1. Sn₅S₄Se₆ (space group #156), In on the Sn site (In_Sn) (site 4 of 5), 1 out of 15: DFT (LDA) (remark: doubtful: it includes the strain energy of another functional's geometry) substitution energy 0.39 eV
2. VRb₂F₂Cl₄ (space group #12), (110) surface plane, slab thickness = 5.6 Å: DFT-PBEsol magnetic moment per atom 0.11 μB/atom
3. Al₅Ru₆Ti (space group #12), Cd on the Al site (Cd_Al) (site 1 of 3), 1 out of 15: vdW-DF2 D(E) averaged from about 0.4 eV below to about 0.4 eV above EF 0.777 states/eV per atom
4. Al₃InP₄ (space group #25): GFN1-xTB (tight binding) isotropic shear modulus μ (Hill approximation) 32.66 GPa, E_VRH 84.73 GPa, ν_VRH 0.297, Vickers hardness predicted by an empirical model 4.932 GPa, polycrystalline longitudinal elastic wave velocity vl 6.217 km/s, S-wave velocity of the polycrystalline material 3.340 km/s
5. GaZn₃Sr₃ (space group #2), Al on the Zn site (Al_Zn) (next to 2 Zn), 1 out of 12: hybrid DFT (HSE06) D(E) averaged from about 0.4 eV below to about 0.4 eV above EF 0.534 states/eV per atom
6. AuCuB₂S₄ (space group #1): DFT (r2SCAN) calculated band-gap energy 1.19 eV
7. AuYOSe (space group #67), H on the O site (H_O), 1 out of 8: hybrid DFT (HSE06) calculated largest gap near EF 1.092 eV, calculated energy gap between occupied and unoccupied states 0.000 eV
8. AlGa₅P₄As₂ (space group #6), N on the P site (N_P) (site 1 of 4), 1 out of 8: DFT-PBEsol substitution energy 1.13 eV
9. V₄Ta₃HfC₈ (space group #6), neutral Hf antisite on the Ta site (Hf_Ta) (site 1 of 3), pure-element reservoirs, 32-atom supercell: hybrid DFT (HSE06) (remark: doubtful: it includes the strain energy of another functional's geometry) formation energy -0.52 eV
10. WMo₃Se₈ (space group #44): r2SCAN+D3(BJ) atomic volume 20.5 Å³/atom
11. CuTi₄Si₄ (space group #12), (010) surface plane, slab thickness = 5.4 Å: SG4 (remark: doubtful: it includes the strain energy of another functional's geometry) surface energy 2.65 J/m2
12. TlFrCl₃, film with its surfaces parallel to the (110) planes, thickness ≈ 8 Å, F substituted for the outermost Cl: hybrid DFT (HSE06) calculated lowest direct bandgap 3.316 eV
13. Zn₅PtY₂ (space group #11): DFT-PBEsol D(E) averaged from about 0.4 eV below to about 0.4 eV above EF 0.488 states/eV per atom
14. In₃Rh₃Nb₃Li₂Na (space group #44): TM (remark: doubtful) direction-averaged hole mass mh (harmonic mean) 0.342 mₑ
15. Cu3Au-type Cu₃Pt, Cd on the Pt site (Cd_Pt), 1 out of 8: DFT (r2SCAN) lattice constant a 3.694 angstrom, ⟨dNN⟩ (dopant site, 12-fold coordination) 2.644 angstrom, relative change in mean atomic volume 0.893 %
16. NiPdCo₄ (space group #38), (110) surface plane, slab thickness = 6.4 Å: AM05 D(E) averaged from about 0.2 eV below to about 0.2 eV above EF 1.185 states/eV per atom, spin polarisation near the Fermi level -70.69 %, highest spin moment of any atom 1.900 μB